Simulation summary

Task: estimate the DFT (PBE) result for PtPdSi2 (P21/m).
Answer: mean Pt–neighbor distance (10 nearest neighbors) 2.687 Å

Task: estimate the PET-MAD-S 1.6 (machine-learned potential) result for InBPSb (No. 156).
Answer: Θ_D (elastic) 333.2 K